Simulation summary

When the band of the Si-O stretch of OH bonded to Hf and Si (one mode per cell) at the reacting site after the step (O)2HfCl2* + H2O → (O)2HfCl(OH)* + HCl (earlier: HfCl4 binds at O-H and loses Cl as HCl, then the grafted group loses Cl as HCl to another O-H) on a-SiO2 with 4.1 surface OH sites per nm² (computational cell 1.5 nm² in area) is calculated with r2SCAN+rVV10 (remark: one small patch, and a learned potential made the glass; the product may have lower forms), the avg. bond length (stretching bonds) is 1.679 Å and the Cartesian interatomic force constant along the bond is 18.1 eV/Å².